Calculated properties

formula, symmetry, case, method, remark, highest zone-center phonon frequency [cm-1]
B2Al2PAs3, #8, -, r2SCAN, without LO-TO splitting, 659
LiCu3TiTe4, #215, (111) plane strained biaxially by +4.5%, r2SCAN, without LO-TO splitting, 292